Relaxed structures from a DFT study of an As vacancy near the interface of Al2O3 on Ga-terminated GaAs(001)

They can include metastable forms and reference structures, such as a clean host or a free molecule. Learned potentials proposed many of the starting structures, and made any amorphous part.

A periodic cell (Al56As47Ga56H2O95, charge -2, net moment 1 μB), relaxed in r2SCAN:
256
Lattice="11.3358 0 0 0 11.3358 0 -0.0466 0.1965 31.2178" pbc="T T T"
O 1.756 4.061 0.248
Ga 8.677 8.678 0.182
Ga 8.177 2.722 0.287
Ga 2.581 8.8 0.253
Ga 0.146 11.235 0.345
Ga 5.808 5.475 0.356
Ga 5.277 0.444 0.508
Ga 2.874 2.883 1.009
As 9.833 4.264 1.402
As 1.275 7.123 1.489
As 7.083 7.235 1.507
As 4.121 10.023 1.718
As 9.911 10.029 1.76
As 1.36 1.304 1.943
As 6.984 1.417 1.886
As 4.388 4.406 1.987
Ga 11.232 2.929 3.032
Ga 8.477 5.702 2.961
Ga 5.628 8.573 3.041
Ga 2.711 5.813 3.075
Ga 11.312 8.498 3.088
Ga 8.464 11.34 3.236
Ga 2.811 11.31 3.331
Ga 5.718 2.912 3.365
As 9.863 1.52 4.538
As 1.346 4.312 4.474
As 9.859 7.095 4.476
As 4.183 7.19 4.49
As 7.159 4.367 4.596
As 1.353 9.881 4.609
As 7.012 9.923 4.567
As 4.233 1.454 4.658
Ga 5.614 5.745 5.92
Ga 11.281 5.71 5.941
Ga 11.283 0.053 5.951
Ga 2.758 2.901 5.977
Ga 8.487 2.885 6.043
Ga 2.814 8.54 6.031
Ga 8.45 8.503 5.977
Ga 5.65 11.362 6.072
As 1.366 1.454 7.386
As 4.213 4.314 7.351
As 9.901 4.308 7.404
As 1.364 7.114 7.373
As 7.017 7.093 7.379
As 9.888 9.96 7.351
As 7.096 1.433 7.464
As 4.237 9.927 7.462
Ga 5.636 2.901 8.811
Ga 11.293 2.884 8.818
Ga 2.774 5.702 8.788
Ga 8.505 5.755 8.836
Ga 11.25 8.508 8.822
Ga 2.783 11.359 8.836
Ga 5.64 8.462 8.916
Ga 8.544 11.329 8.927
As 4.231 1.452 10.216
As 1.348 4.326 10.178
As 7.015 4.349 10.233
As 4.126 7.104 10.233
As 1.322 9.984 10.244
As 9.914 1.49 10.257
As 9.685 7.329 10.261
Ga 7.095 9.861 10.255
Ga 11.209 5.845 11.493
Ga 2.751 2.902 11.592
Ga 8.407 2.875 11.628
Ga 5.645 5.839 11.7
Ga 2.751 8.573 11.67
Ga 5.668 11.389 11.7
Ga 11.228 11.36 11.758
As 7.063 7.489 12.832
As 9.865 4.366 12.916
As 9.686 9.841 12.885
As 4.144 4.346 12.953
As 1.279 7.138 13.045
As 1.359 1.535 13.057
As 7.016 1.476 13.149
As 4.217 10.013 13.08
Ga 8.411 5.905 14.119
Ga 5.485 2.976 14.415
Ga 11.242 3.006 14.416
Ga 2.736 5.701 14.418
Ga 11.213 8.677 14.404
Ga 8.505 11.267 14.447
Ga 2.855 0.18 14.451
Ga 5.585 8.538 14.525
As 7.008 4.499 15.535
As 9.857 1.503 15.793
As 9.81 7.074 15.784
As 1.544 9.969 15.763
As 1.328 4.322 15.945
As 4.009 7.158 15.87
As 4.117 1.656 15.994
As 7.079 9.96 16.057
Ga 8.207 2.922 16.857
Ga 0.209 0.21 16.961
Ga 5.63 5.807 17.037
Ga 5.812 0.386 17.196
Ga 0.123 5.993 17.285
Ga 8.2 8.048 17.31
Ga 2.368 2.736 17.575
Ga 2.668 8.52 17.576
O 6.969 1.805 17.878
O 0.907 7.672 17.897
O 6.668 7.16 17.952
H 5.057 4.743 18.07
O 1.274 1.26 18.191
O 8.685 3.708 18.45
O 11.145 10.432 18.429
O 4.298 8.392 18.65
O 4.784 11.205 18.677
Al 11.121 8.718 18.787
O 11.239 5.1 18.914
O 9.439 8.021 18.852
O 2.806 3.898 18.997
O 2.279 10.004 19.241
Al 7.544 2.455 19.473
Al 5.828 7.635 19.521
Al 1.106 11.315 19.54
Al 10.019 3.89 19.658
Al 3.961 9.753 19.763
Al 4.391 4.049 20.047
Al 5.219 0.775 20.075
O 6.39 3.788 20.093
Al 1.379 4.76 20.085
O 4.947 6.084 20.227
O 6.927 0.75 20.309
O 9.127 2.32 20.304
O 0.33 3.183 20.343
O 1.892 6.597 20.272
O 7.358 6.927 20.402
O 6.084 9.301 20.463
Al 8.898 7.706 20.559
O -0.015 8.602 20.58
O 4.36 2.223 20.66
Al 7.23 5.219 20.8
O 10.902 11.3 20.78
O 9.046 4.92 20.862
O 1.857 0.906 21.006
Al 3.477 6.701 21.022
O 8.749 9.38 21.119
O 3.808 8.458 21.168
Al 7.341 10.509 21.197
O 4.289 11.014 21.177
Al 9.739 1.143 21.349
O 3.115 4.663 21.265
Al 0.589 7.083 21.394
Al 10.421 9.81 21.578
Al 0.903 2.233 21.663
O 0.322 5.303 21.652
Al 3.404 1.181 21.794
O 9.895 7.146 22.05
O 8.571 0.263 22.23
Al 5.026 9.294 22.21
Al 10.001 5.274 22.382
O 6.766 5.224 22.528
O 10.773 1.862 22.62
O 2.157 2.772 22.821
O 6.478 10.343 22.846
O 3.551 6.556 22.909
Al 2.985 4.498 23.02
O 1.061 7.694 23.01
O 6.034 7.887 23.03
O 6.68 2.126 23.262
O 9.028 3.868 23.319
Al 5.394 6.2 23.314
O 10.758 9.701 23.319
O 3.987 0.872 23.45
Al 7.238 3.811 23.504
O 4.634 4.375 23.619
O 3.733 9.422 23.598
Al 7.661 0.359 23.752
Al 10.656 7.628 23.813
Al 2.662 7.93 23.774
Al 9.847 2.468 24.001
O 10.643 5.833 24.025
Al 7.131 8.88 24.075
O 1.493 0.705 24.278
Al 5.338 1.636 24.268
Al 3.083 10.908 24.448
Al 0.382 10.684 24.466
Al 1.546 2.59 24.606
O 2.038 4.46 24.561
O 8.246 10.202 24.575
O 8.776 7.818 24.68
O 8.768 1.403 24.841
O 11.164 3.095 24.963
O 1.763 9.707 25.013
O 5.304 6.293 25.072
O 6.42 0.511 25.208
O 6.823 4.219 25.159
Al 5.011 4.463 25.401
Al 10.879 4.815 25.398
O 4.686 2.655 25.523
O 2.338 7.197 25.463
Al 9.483 9.387 25.501
O 11.024 8.174 25.565
O 6.114 8.965 25.62
O 10.613 10.781 25.824
O 3.986 11.402 25.934
Al 2.255 5.475 26.018
Al 1.34 8.473 26.22
O 9.397 5.131 26.331
Al 5.861 7.34 26.336
Al 7.801 1.151 26.418
O 2.034 2.313 26.373
Al 5.65 10.534 26.37
Al 8.969 7.102 26.499
Al 3.708 1.734 26.607
O 3.765 4.875 26.647
Al 7.61 4.571 26.718
O 0.634 5.245 26.738
O 7.345 6.509 26.815
O 7.928 2.781 27.043
O 8.883 8.913 27.098
O 4.629 7.235 27.591
Al 10.548 11.084 27.554
O 6.695 11.487 27.607
O 2.09 9.015 27.748
O 9.088 0.685 27.798
Al 0.87 2.297 27.772
O 6.059 4.527 27.803
O 4.827 9.842 27.843
O 0.709 0.552 28.018
O 10.681 3.159 27.989
O 9.952 6.917 27.994
Al 10.409 5.175 28.104
O 4.354 1.674 28.223
Al 4.519 5.54 28.271
Al 9.021 2.647 28.434
Al 3.747 8.536 28.387
O 11.014 9.695 28.512
O 8.633 4.512 28.747
Al 9.66 8.545 28.775
Al 4.827 11.308 28.782
Al 1.428 10.343 28.929
O 1.872 2.836 29.115
O 3.03 5.388 29.107
Al 7.698 11.445 29.224
Al 6.956 4.843 29.303
O 3.022 11.289 29.293
Al 3.141 1.715 29.547
O 0.107 5.336 29.586
O 8.433 9.83 29.715
Al 1.723 4.571 29.798
O 5.684 6.011 29.751
O 8.292 1.835 29.877
O 3.51 8.482 30.062
O 6.015 11.436 30.083
H 10.798 0.939 30.417
O 9.793 7.712 30.47
O 1.182 10.123 30.71
O 6.913 4.195 30.93
O 3.954 1.953 31.063
Ga 10.867 6.243 31.161

A periodic cell (Al56As47Ga56H2O95, charge -1), relaxed in r2SCAN:
256
Lattice="11.3358 0 0 0 11.3358 0 -0.0466 0.1965 31.2178" pbc="T T T"
O 1.732 4.085 0.249
Ga 8.663 8.691 0.177
Ga 2.573 8.819 0.244
Ga 8.155 2.74 0.275
Ga 5.789 5.506 0.332
Ga 0.117 11.247 0.318
Ga 5.26 0.468 0.511
Ga 2.854 2.904 1.001
As 9.811 4.279 1.389
As 1.265 7.147 1.478
As 7.059 7.258 1.5
As 4.091 10.051 1.722
As 9.891 10.054 1.754
As 1.316 1.331 1.913
As 6.959 1.459 1.892
As 4.361 4.45 1.959
Ga 8.454 5.716 2.933
Ga 11.208 2.956 3.021
Ga 5.605 8.602 3.031
Ga 2.689 5.842 3.066
Ga 11.306 8.528 3.064
Ga 8.442 0.037 3.225
Ga 5.692 2.979 3.342
Ga 2.752 11.343 3.308
As 9.877 7.084 4.427
As 9.839 1.558 4.538
As 1.321 4.342 4.471
As 4.153 7.221 4.49
As 6.993 9.949 4.549
As 4.16 1.536 4.588
As 7.128 4.424 4.601
As 1.309 9.919 4.617
Ga 5.572 0.114 5.949
Ga 5.58 5.799 5.941
Ga 8.48 8.482 5.875
Ga 11.239 0.094 5.969
Ga 8.467 2.935 6.029
Ga 2.719 2.95 5.983
Ga 11.273 5.729 5.951
Ga 2.78 8.568 6.022
As 7.038 7.178 7.35
As 9.817 9.95 7.316
As 1.339 1.486 7.402
As 7.002 1.489 7.366
As 9.87 4.348 7.43
As 4.189 4.351 7.369
As 1.337 7.154 7.402
As 4.196 10.031 7.371
Ga 6.033 9.016 8.692
Ga 7.997 10.961 8.69
Ga 2.811 0.089 8.834
Ga 11.186 2.827 8.833
Ga 5.58 2.881 8.806
Ga 2.85 5.827 8.81
Ga 8.431 5.787 8.827
Ga 11.225 8.59 8.81
As 9.654 1.271 10.115
As 1.362 4.326 10.146
As 4.366 7.375 10.108
As 7.008 4.325 10.216
As 1.353 9.998 10.227
As 4.368 1.326 10.276
As 9.667 7.353 10.265
Ga 2.806 2.854 11.543
Ga 11.239 5.819 11.522
Ga 11.217 0.086 11.612
Ga 8.4 2.796 11.585
Ga 5.601 5.843 11.572
Ga 2.838 8.585 11.629
Ga 8.051 8.996 11.67
Ga 6.059 11.01 11.66
As 9.883 4.294 12.871
As 4.153 4.355 12.907
As 1.361 1.518 13.003
As 1.345 7.133 13.006
As 7.01 1.429 13.122
As 6.959 7.267 13.064
As 4.284 10.011 13.054
As 9.852 9.982 13.07
Ga 8.499 5.761 14.201
Ga 2.889 0.172 14.395
Ga 5.483 2.945 14.361
Ga 11.279 2.984 14.396
Ga 2.762 5.682 14.41
Ga -0.021 8.58 14.464
Ga 8.475 11.349 14.537
Ga 5.506 8.564 14.63
As 6.996 4.438 15.542
As 9.902 1.52 15.827
As 9.837 7.038 15.803
As 1.598 9.965 15.754
As 1.349 4.307 15.936
As 3.98 7.128 15.923
As 4.119 1.653 15.967
As 7.084 9.95 16.086
Ga 8.22 2.906 16.879
Ga 0.248 0.193 16.96
Ga 5.633 5.778 17.046
Ga 5.812 0.397 17.205
Ga 0.157 5.973 17.301
Ga 8.206 8.024 17.324
Ga 2.386 2.726 17.581
Ga 2.659 8.55 17.647
O 6.984 1.792 17.882
O 6.675 7.133 17.946
O 0.906 7.673 17.896
H 5.077 4.701 18.065
O 1.306 1.238 18.189
O 11.174 10.412 18.419
O 8.691 3.712 18.455
O 4.325 8.396 18.641
O 4.786 11.228 18.68
Al 11.113 8.704 18.795
O 11.254 5.087 18.917
O 9.434 8.008 18.852
O 2.819 3.893 18.991
O 2.314 9.98 19.22
Al 7.546 2.444 19.489
Al 5.829 7.621 19.522
Al 1.126 11.294 19.544
Al 10.028 3.882 19.666
Al 4.011 9.752 19.773
Al 5.216 0.789 20.09
O 6.395 3.781 20.094
Al 4.393 4.052 20.057
Al 1.389 4.753 20.104
O 4.932 6.068 20.213
O 6.926 0.757 20.313
O 9.137 2.311 20.3
O 0.341 3.173 20.345
O 1.891 6.6 20.272
O 7.352 6.917 20.401
O 6.082 9.306 20.441
Al 8.892 7.696 20.569
O -0.014 8.599 20.579
O 4.356 2.231 20.675
Al 7.24 5.206 20.805
O 10.904 11.288 20.768
O 9.053 4.916 20.861
O 1.863 0.886 21.004
Al 3.475 6.7 21.027
O 8.746 9.374 21.111
O 3.828 8.453 21.161
Al 7.339 10.506 21.196
O 4.292 11.017 21.178
Al 9.744 1.133 21.347
O 3.098 4.659 21.264
Al 0.587 7.078 21.399
Al 10.416 9.806 21.581
Al 0.906 2.215 21.663
O 0.322 5.298 21.651
Al 3.401 1.184 21.81
O 9.894 7.142 22.048
O 8.572 0.254 22.226
Al 5.025 9.287 22.23
Al 10.003 5.268 22.387
O 6.767 5.218 22.527
O 10.775 1.851 22.618
O 2.167 2.753 22.815
O 6.477 10.337 22.841
O 3.55 6.555 22.907
Al 2.984 4.49 23.021
O 1.059 7.69 23.012
O 6.038 7.881 23.03
O 6.679 2.119 23.262
O 9.028 3.86 23.315
Al 5.394 6.194 23.318
O 10.758 9.698 23.318
O 3.991 0.86 23.456
Al 7.237 3.804 23.506
O 4.633 4.374 23.615
O 3.73 9.414 23.6
Al 7.662 0.354 23.752
Al 10.654 7.626 23.819
Al 2.657 7.924 23.784
Al 9.848 2.461 24
O 10.642 5.83 24.025
Al 7.136 8.871 24.082
O 1.493 0.699 24.279
Al 5.339 1.628 24.274
Al 0.381 10.679 24.469
Al 3.082 10.902 24.456
Al 1.545 2.582 24.609
O 2.035 4.451 24.555
O 8.248 10.197 24.568
O 8.772 7.814 24.681
O 8.766 1.399 24.84
O 11.163 3.091 24.96
O 1.762 9.7 25.016
O 5.299 6.291 25.074
O 6.422 0.504 25.21
O 6.819 4.218 25.156
Al 5.007 4.46 25.403
Al 10.871 4.81 25.4
O 4.683 2.652 25.522
O 2.33 7.191 25.465
Al 9.48 9.387 25.505
O 11.02 8.176 25.567
O 6.112 8.964 25.621
O 10.609 10.782 25.824
O 3.986 11.4 25.94
Al 2.247 5.469 26.014
Al 1.335 8.469 26.227
O 9.39 5.134 26.33
Al 5.852 7.341 26.337
Al 7.797 1.152 26.42
O 2.031 2.313 26.374
Al 5.648 10.532 26.376
Al 8.96 7.102 26.501
Al 3.705 1.735 26.608
O 3.756 4.871 26.645
Al 7.604 4.572 26.716
O 0.628 5.24 26.736
O 7.336 6.509 26.817
O 7.923 2.784 27.04
O 8.872 8.914 27.097
O 4.612 7.238 27.583
Al 10.542 11.092 27.554
O 6.687 11.493 27.614
O 9.081 0.691 27.8
Al 0.864 2.303 27.772
O 6.049 4.529 27.797
O 2.086 9.018 27.753
O 4.826 9.843 27.851
O 0.705 0.558 28.016
O 10.674 3.165 27.989
O 9.944 6.92 27.994
Al 10.399 5.178 28.103
O 4.349 1.679 28.226
Al 4.509 5.542 28.263
Al 9.013 2.652 28.432
Al 3.743 8.539 28.391
O 11.006 9.7 28.508
O 8.625 4.517 28.744
Al 9.652 8.55 28.772
Al 4.82 11.312 28.787
Al 1.421 10.351 28.924
O 1.861 2.843 29.118
O 3.029 5.391 29.112
Al 7.687 11.454 29.227
Al 6.948 4.858 29.293
O 3.016 11.295 29.297
Al 3.133 1.723 29.545
O 0.097 5.348 29.584
O 5.682 6.036 29.731
O 8.422 9.84 29.716
Al 1.712 4.581 29.795
O 8.277 1.846 29.877
O 3.514 8.491 30.069
O 6.004 11.448 30.093
H 10.761 0.932 30.384
O 9.781 7.723 30.471
O 1.169 10.136 30.705
O 6.896 4.218 30.924
O 3.936 1.971 31.066
Ga 10.856 6.256 31.153

A periodic cell (Al56As47Ga56H2O95, charge -1), relaxed in r2SCAN:
256
Lattice="11.3358 0 0 0 11.3358 0 -0.0466 0.1965 31.2178" pbc="T T T"
Ga 8.631 8.655 0.183
Ga 8.131 2.7 0.287
O 1.723 4.06 0.253
Ga 2.547 8.792 0.258
Ga 0.096 11.221 0.339
Ga 5.77 5.463 0.351
Ga 5.223 0.426 0.524
Ga 2.826 2.87 1.018
As 9.786 4.235 1.408
As 1.233 7.118 1.488
As 7.041 7.208 1.524
As 4.048 10.02 1.754
As 9.851 10.024 1.753
As 1.292 1.299 1.944
As 6.933 1.405 1.891
As 4.345 4.402 1.979
Ga 8.425 5.647 2.974
Ga 5.582 8.568 3.039
Ga 11.168 2.904 3.056
Ga 2.662 5.801 3.062
Ga 11.25 8.491 3.068
Ga 8.402 11.319 3.241
Ga 5.667 2.911 3.353
Ga 2.706 11.303 3.362
As 9.832 7.051 4.449
As 1.299 4.3 4.472
As 4.13 7.181 4.475
As 4.163 1.471 4.631
As 9.781 1.499 4.569
As 7.113 4.311 4.639
As 1.207 9.887 4.643
As 6.96 9.907 4.578
Ga 5.565 5.735 5.898
Ga 11.238 5.681 5.939
Ga 8.43 8.439 5.92
Ga 5.589 0.077 6.035
Ga 2.698 2.897 5.974
Ga 2.727 8.533 5.969
Ga 11.12 0.037 6.051
Ga 8.402 2.789 6.136
As 4.178 4.314 7.338
As 6.964 7.109 7.342
As 4.119 9.97 7.335
As 1.278 1.472 7.394
As 9.857 4.284 7.415
As 1.343 7.098 7.361
As 9.683 9.888 7.459
As 7.055 1.265 7.59
Ga 5.644 2.894 8.733
Ga 5.824 8.856 8.717
Ga 8.422 5.737 8.767
Ga 2.854 5.796 8.782
Ga 11.261 8.538 8.753
Ga 2.721 11.36 8.763
Ga 11.197 2.838 8.878
Ga 7.848 10.416 9.21
As 9.719 1.3 10.111
As 4.168 1.504 10.135
As 1.379 4.347 10.124
As 4.308 7.318 10.11
As 7.019 4.325 10.208
As 9.817 7.192 10.187
As 1.313 9.993 10.225
Ga 8.492 8.987 11.364
Ga 8.5 2.849 11.528
Ga 11.312 5.779 11.531
Ga 11.266 0.181 11.621
Ga 2.762 2.967 11.572
Ga 5.661 5.883 11.559
Ga 2.798 8.585 11.584
Ga 5.477 0.315 11.777
As 9.911 4.332 12.897
As 4.203 4.405 12.905
As 7.084 7.431 12.878
As 1.404 1.569 13.039
As 1.364 7.147 13.018
As 4.26 10.014 13.024
As 7.078 1.517 13.106
As 9.95 10.021 13.067
Ga 8.521 5.876 14.129
Ga 2.909 0.21 14.419
Ga 5.526 3.019 14.382
Ga 11.297 3.019 14.42
Ga 2.81 5.724 14.409
Ga 0.022 8.612 14.478
Ga 5.628 8.612 14.538
Ga 8.487 11.322 14.499
As 7.051 4.529 15.515
As 9.896 1.533 15.8
As 9.866 7.075 15.797
As 4.051 7.218 15.848
As 1.624 10 15.77
As 1.389 4.344 15.939
As 4.159 1.692 15.964
As 7.113 9.981 16.078
Ga 8.241 2.955 16.858
Ga 0.247 0.22 16.959
Ga 5.657 5.848 17.008
Ga 5.834 0.426 17.202
Ga 0.184 5.996 17.302
Ga 8.239 8.046 17.324
Ga 2.403 2.748 17.58
Ga 2.688 8.591 17.634
O 7.007 1.826 17.855
O 6.698 7.18 17.943
O 0.939 7.694 17.891
H 5.076 4.781 18.008
O 1.314 1.262 18.181
O 8.707 3.736 18.446
O 11.19 10.427 18.415
O 4.333 8.404 18.638
O 4.804 11.248 18.672
Al 11.14 8.718 18.797
O 11.269 5.104 18.915
O 9.459 8.02 18.853
O 2.847 3.903 18.993
O 2.333 10.002 19.218
Al 7.559 2.46 19.47
Al 5.841 7.632 19.522
Al 1.139 11.312 19.54
Al 10.041 3.895 19.662
Al 4.027 9.761 19.776
Al 5.225 0.802 20.092
O 6.397 3.792 20.076
Al 4.399 4.057 20.076
Al 1.399 4.763 20.112
O 4.938 6.073 20.216
O 6.938 0.768 20.296
O 9.149 2.318 20.281
O 0.354 3.183 20.338
O 1.896 6.607 20.28
O 7.361 6.923 20.398
O 6.089 9.315 20.433
Al 8.901 7.705 20.566
O 0.002 8.61 20.582
O 4.367 2.241 20.688
Al 7.242 5.213 20.805
O 10.908 11.299 20.765
O 9.056 4.918 20.86
O 1.87 0.897 20.999
Al 3.482 6.71 21.032
O 8.755 9.384 21.106
O 3.839 8.461 21.159
Al 7.344 10.514 21.192
O 4.301 11.028 21.175
Al 9.743 1.141 21.34
O 3.098 4.662 21.271
Al 0.588 7.083 21.405
Al 10.426 9.815 21.579
Al 0.907 2.221 21.661
O 0.324 5.3 21.653
Al 3.405 1.191 21.815
O 9.902 7.146 22.044
O 8.57 0.265 22.222
Al 5.029 9.289 22.239
Al 10.003 5.267 22.389
O 6.761 5.216 22.524
O 10.772 1.863 22.61
O 2.168 2.752 22.818
O 6.479 10.339 22.836
O 3.552 6.563 22.909
Al 2.981 4.489 23.029
O 1.059 7.689 23.019
O 6.039 7.881 23.032
O 6.672 2.117 23.267
O 9.022 3.859 23.313
Al 5.391 6.193 23.325
O 10.76 9.701 23.316
O 3.988 0.857 23.46
Al 7.231 3.803 23.51
O 4.63 4.376 23.621
O 3.729 9.414 23.603
Al 7.661 0.349 23.753
Al 10.654 7.624 23.821
Al 2.655 7.924 23.795
Al 9.841 2.458 23.998
O 10.636 5.828 24.027
Al 7.138 8.861 24.091
O 1.488 0.694 24.279
Al 5.337 1.622 24.284
Al 0.378 10.673 24.476
Al 3.078 10.901 24.459
Al 1.539 2.58 24.613
O 2.029 4.448 24.559
O 8.249 10.19 24.566
O 8.765 7.807 24.683
O 8.764 1.393 24.839
O 11.156 3.088 24.959
O 1.762 9.693 25.019
O 5.292 6.291 25.08
O 6.421 0.494 25.213
O 6.814 4.218 25.159
Al 5.003 4.458 25.411
Al 10.86 4.806 25.403
O 4.678 2.648 25.528
O 2.325 7.185 25.471
Al 9.476 9.378 25.511
O 11.016 8.173 25.565
O 6.108 8.958 25.627
O 10.606 10.772 25.83
O 3.981 11.399 25.942
Al 2.237 5.462 26.023
Al 1.329 8.463 26.232
O 9.379 5.125 26.331
Al 5.844 7.335 26.349
Al 7.791 1.139 26.423
O 2.021 2.305 26.377
Al 5.639 10.524 26.384
Al 8.949 7.091 26.507
Al 3.698 1.732 26.616
O 3.748 4.864 26.647
Al 7.595 4.561 26.726
O 0.617 5.232 26.739
O 7.326 6.501 26.825
O 7.909 2.771 27.041
O 8.864 8.903 27.099
O 4.605 7.228 27.595
Al 10.53 11.079 27.561
O 6.676 11.479 27.618
O 9.071 0.679 27.797
Al 0.849 2.291 27.776
O 6.034 4.518 27.797
O 2.07 9.006 27.76
O 4.807 9.831 27.851
O 0.691 0.545 28.023
O 10.658 3.151 27.99
O 9.935 6.908 27.997
Al 10.383 5.164 28.11
O 4.332 1.665 28.236
Al 4.491 5.531 28.272
Al 8.998 2.632 28.435
Al 3.727 8.526 28.4
O 10.989 9.688 28.519
O 8.604 4.502 28.742
Al 9.636 8.535 28.782
Al 4.796 11.295 28.794
Al 1.403 10.335 28.937
O 1.847 2.831 29.12
O 2.997 5.387 29.101
Al 7.662 11.431 29.238
Al 6.926 4.83 29.302
O 2.995 11.279 29.301
Al 3.111 1.706 29.554
O 0.074 5.324 29.595
O 5.654 5.999 29.747
O 8.398 9.814 29.718
Al 1.695 4.567 29.802
O 8.258 1.821 29.877
O 3.493 8.482 30.077
O 5.977 11.419 30.101
H 10.755 0.918 30.404
O 9.755 7.695 30.476
O 1.15 10.117 30.717
O 6.878 4.182 30.928
O 3.906 1.938 31.08
Ga 10.827 6.226 31.168
